{"compound": "Ag2PdSn", "space_group": "Pm, monoclinic", "system": "-2% biaxial strain in the (001) plane", "method": "GGA-PBE", "electronic density of states near the Fermi level (within about 0.2 eV) [states/eV per atom]": 0.376, "energy difference ΔE with respect to the unstrained lattice [meV/atom]": 5.236, "mean in-plane normal stress in the tension-positive convention [GPa]": -2.261}
{"compound": "FeCo6Pt", "space_group": "P4/mmm, tetragonal", "system": "-1.5% biaxial strain in the (110) plane", "method": "GGA-PBE", "electronic density of states near the Fermi level (within about 0.2 eV) [states/eV per atom]": 1.162, "spin polarization ratio near the Fermi energy [%]": -63.00, "largest on-site spin moment [μ_B]": 2.528}
{"compound": "CsCr2P2", "space_group": "I4/mmm", "method": "r2SCAN meta-GGA", "electronic density of states near the Fermi level (within about 0.2 eV) [states/eV per atom]": 0.325, "spin polarization ratio near the Fermi energy [%]": -47.37, "largest on-site spin moment [μ_B]": 2.497}
{"compound": "Ta2S5", "space_group": "I4/mmm, tetragonal", "method": "GGA-PBE", "electronic density of states near the Fermi level (within about 0.2 eV) [states/eV per atom]": 0.445, "total energy with respect to the C2/m structure [meV/atom]": 164.6}
{"compound": "Nb5CN4", "space_group": "P-6m2", "system": "at 3 GPa", "method": "GGA-PBEsol", "electronic density of states near the Fermi level (within about 0.2 eV) [states/eV per atom]": 0.293}
{"compound": "CoNiSi2", "space_group": "Pmn21, orthorhombic", "system": "+3% biaxial strain in the (100) plane", "method": "r2SCAN meta-GGA", "electronic density of states near the Fermi level (within about 0.2 eV) [states/eV per atom]": 0.361}
{"compound": "NiAl5", "space_group": "C2/m, monoclinic", "system": "+4.5% biaxial strain in the (001) plane", "method": "WC", "electronic density of states near the Fermi level (within about 0.2 eV) [states/eV per atom]": 0.424}
{"compound": "ScCdGe", "space_group": "P63mc, hexagonal", "system": "on the lattice of ScAuGe", "method": "rSCAN", "electronic density of states near the Fermi level (within about 0.2 eV) [states/eV per atom]": 0.504}
{"compound": "ordered Cr3Ga0.5Al0.5", "space_group": "Pm-3, cubic", "system": "on the lattice of Mo6GaAl", "method": "GGA-PBEsol", "remark": "doubtful", "electronic density of states near the Fermi level (within about 0.2 eV) [states/eV per atom]": 0.877}
{"compound": "PdAu7", "space_group": "Cmmm, orthorhombic", "method": "GGA-PBE", "electronic density of states near the Fermi level (within about 0.2 eV) [states/eV per atom]": 0.323}
{"compound": "BC8 germanium", "method": "rev-vdW-DF2", "electronic density of states near the Fermi level (within about 0.2 eV) [states/eV per atom]": 0.211}
{"compound": "MoVSe4", "space_group": "P-6m2, hexagonal", "method": "rev-vdW-DF2", "electronic density of states near the Fermi level (within about 0.2 eV) [states/eV per atom]": 0.272, "spin polarization ratio near the Fermi energy [%]": -28.28, "largest on-site spin moment [μ_B]": 0.836}
{"compound": "Pd6GeBi", "space_group": "R-3m, rhombohedral", "system": "-1.5% biaxial strain in the (0001) plane", "method": "r2SCAN meta-GGA", "electronic density of states near the Fermi level (within about 0.2 eV) [states/eV per atom]": 0.488, "energy difference ΔE with respect to the unstrained lattice [meV/atom]": 4.741, "mean in-plane normal stress in the tension-positive convention [GPa]": -3.184}
{"compound": "CuAuO2", "space_group": "R-3m", "system": "at 6 GPa", "method": "MS2", "electronic density of states near the Fermi level (within about 0.2 eV) [states/eV per atom]": 0.866, "mean Fermi velocity ⟨vF⟩ [10⁵ m/s]": 2.802}
{"compound": "NiCo2Si3", "space_group": "P4/mmm", "system": "on the lattice of RuCo2Si3", "method": "r2SCAN meta-GGA", "electronic density of states near the Fermi level (within about 0.2 eV) [states/eV per atom]": 0.614}
{"compound": "TiTaAl6", "space_group": "P4/mmm, tetragonal", "system": "+0.5% biaxial strain in the (001) plane", "method": "GGA-PBE", "electronic density of states near the Fermi level (within about 0.2 eV) [states/eV per atom]": 0.290, "energy difference ΔE with respect to the unstrained lattice [meV/atom]": 0.665, "mean in-plane normal stress in the tension-positive convention [GPa]": 1.423}
{"compound": "triiron aluminide", "space_group": "Fm-3m, cubic", "system": "at 2.5 GPa", "method": "GGA-PBEsol", "remark": "doubtful: the average over energy may be far from the value at the Fermi level itself, and can even change the other way", "electronic density of states near the Fermi level (within about 0.2 eV) [states/eV per atom]": 0.894, "spin polarization ratio near the Fermi energy [%]": -29.86}
{"compound": "Pb2CoZnS4", "space_group": "P4/mmm, tetragonal", "system": "at 1 GPa", "method": "GGA-PBEsol", "electronic density of states near the Fermi level (within about 0.2 eV) [states/eV per atom]": 0.573, "spin polarization ratio near the Fermi energy [%]": -73.50, "largest on-site spin moment [μ_B]": 1.353}
{"compound": "Pd2AuNiGe2", "space_group": "P-6m2, hexagonal", "method": "revPBE", "electronic density of states near the Fermi level (within about 0.2 eV) [states/eV per atom]": 0.518}
{"compound": "HfWS2Se2", "system": "atomically thin sheet", "method": "GGA-PBE", "electronic density of states near the Fermi level (within about 0.2 eV) [states/eV per atom]": 0.578}
{"compound": "ZrTa2TiSi4", "space_group": "Pmm2, orthorhombic", "method": "GGA-PBEsol", "remark": "doubtful: the k-mesh, or the interpolation on it, may be too coarse", "electronic density of states near the Fermi level (within about 0.2 eV) [states/eV per atom]": 0.478}
{"compound": "Ga2Al2N3P", "space_group": "Cm, monoclinic", "system": "+2.4% uniaxial strain along [010]", "method": "GGA-PBE", "electronic density of states near the Fermi level (within about 0.2 eV) [states/eV per atom]": 0.012, "energy difference ΔE with respect to the unstrained lattice [meV/atom]": 4.683, "uniaxial tensile stress (negative in compression) [GPa]": 4.747}
{"compound": "BaScGa8", "space_group": "C2/m, monoclinic", "method": "optB88-vdW", "remark": "doubtful", "electronic density of states near the Fermi level (within about 0.2 eV) [states/eV per atom]": 0.396}
{"compound": "heazlewoodite (trinickel disulphide)", "system": "+1.2% biaxial strain in the (11-20) plane", "method": "GGA-PBE", "electronic density of states near the Fermi level (within about 0.2 eV) [states/eV per atom]": 0.439, "energy difference ΔE with respect to the unstrained lattice [meV/atom]": 2.195, "mean in-plane normal stress in the tension-positive convention [GPa]": 2.275}
{"compound": "ZrCS", "space_group": "C2/m, monoclinic", "system": "+2% biaxial strain in the (001) plane", "method": "AM05", "electronic density of states near the Fermi level (within about 0.2 eV) [states/eV per atom]": 0.221}
{"compound": "niobium monophosphide", "space_group": "Pnma, orthorhombic", "system": "+3.6% biaxial strain in the (100) plane, other dimensions held", "method": "GGA-PBEsol", "electronic density of states near the Fermi level (within about 0.2 eV) [states/eV per atom]": 0.443, "energy difference ΔE with respect to the unstrained lattice [meV/atom]": 46.88, "mean in-plane normal stress in the tension-positive convention [GPa]": 12.43}
{"compound": "GeSi3C4", "space_group": "Cm", "method": "r2SCAN meta-GGA", "electronic density of states near the Fermi level (within about 0.2 eV) [states/eV per atom]": 0.148}
{"compound": "MnMo3P4", "space_group": "P-6m2, hexagonal", "system": "at 5 GPa", "method": "revPBE", "electronic density of states near the Fermi level (within about 0.2 eV) [states/eV per atom]": 0.459, "spin polarization ratio near the Fermi energy [%]": 7.87, "largest on-site spin moment [μ_B]": 0.825}
{"compound": "Zr4TiN5", "space_group": "R-3m", "system": "+1% biaxial strain in the (0001) plane", "method": "GGA-PBE", "electronic density of states near the Fermi level (within about 0.2 eV) [states/eV per atom]": 0.352}
{"compound": "NiAs-type molybdenum mononitride", "space_group": "P63/mmc, hexagonal", "system": "+4.5% biaxial strain in the (0001) plane, other dimensions held", "method": "r2SCAN meta-GGA", "electronic density of states near the Fermi level (within about 0.2 eV) [states/eV per atom]": 0.519, "mean Fermi velocity ⟨vF⟩ [10⁵ m/s]": 6.333}
{"compound": "tungsten diarsenide", "space_group": "C2/m, monoclinic", "method": "GGA-PBEsol", "electronic density of states near the Fermi level (within about 0.2 eV) [states/eV per atom]": 0.391}
{"compound": "magnesium tin nitride", "space_group": "P-6m2, hexagonal", "method": "GGA-PBE", "remark": "doubtful", "electronic density of states near the Fermi level (within about 0.2 eV) [states/eV per atom]": 0.047}